compound	case	functional	remark	isotropic hyperfine constant a(²⁹Si) [MHz]	²⁹Si anisotropic hyperfine parameter b (with A∥ = a + 2b) [MHz]
elemental silicon-I	B_Si–Si_i pair, charge 0, spin 1/2, about Cs symmetry, nucleus: Si with 4 Si at 2.34 to 2.35 Å, 3.48 Å from the atom with the most spin, mean of 2 alike	PBEsol on HSE06 geometries	this charge is never the stable one; the isotropic part lacks core polarization	-19.5	-2.55